First-principles data

Q: What does DFT-PBE give for tetragonal Li2CsCl3 in I4/mmm?
A: The volume is 25.0 Å^3/atom.

Q: What does DFT-r2SCAN give for orthorhombic Ca3FeS4O16 in Pmm2?
A: The volume is 12.2 Å^3/atom.